Crystal & Symmetry & System & Theory & Result \\
\hline
CoNi₂RhAl₄ & Imma, No. 74 & - & LDA & near-Fermi-level density of states (DOS, window half-width ≈ 0.4 eV) 0.543 states/eV per atom; spin polarization near the Fermi level 0.56 %; maximum atom-resolved spin moment 0.128 Bohr magnetons \\
LiBi₆Se₈ & R3̄, No. 148 & with the lattice vectors of LiMo₆Se₈ & PBEsol & near-Fermi-level density of states (DOS, window half-width ≈ 0.4 eV) 0.370 states/eV per atom \\
ordered Ba₀.₅Sr₀.₅Pt₅ & P6/mmm, No. 191 & - & PBEsol & near-Fermi-level density of states (DOS, window half-width ≈ 0.4 eV) 0.750 states/eV per atom \\
CoZnO₂ & P3m1, No. 156 & ISPIN = 1 & PBE+U & near-Fermi-level density of states (DOS, window half-width ≈ 0.4 eV) 0.391 states/eV per atom; relative energy (reference: run with ferromagnetic initial moments) 2550 meV per Co atom \\
La3Ru8B6 & Fmmm & +5.4% shear strain between [100] and [001] & r²SCAN & near-Fermi-level density of states (DOS, window half-width ≈ 0.4 eV) 0.631 states/eV per atom; strain-induced change in total energy 9.364 meV/atom; shear stress component 4.190 GPa \\
Al₆PAs₃Sb₂ & P3m1, No. 156 & - & r²SCAN & near-Fermi-level density of states (DOS, window half-width ≈ 0.4 eV) 0.279 states/eV per atom \\
LiFe₆Ge₃Si & R3m, No. 160 & uniaxially strained by -1.2% along [0001] & PBE & near-Fermi-level density of states (DOS, window half-width ≈ 0.4 eV) 0.757 states/eV per atom; spin polarization near the Fermi level -50.71 %; maximum atom-resolved spin moment 1.629 Bohr magnetons; strain-induced change in total energy 0.976 meV/atom; uniaxial normal stress (compression negative) -2.329 GPa \\
ZrNbN₂ & P3̄m1, No. 164 & - & PBE & near-Fermi-level density of states (DOS, window half-width ≈ 0.4 eV) 0.404 states/eV per atom; energy relative to the ordered P3m1 structure 5.693 meV/atom \\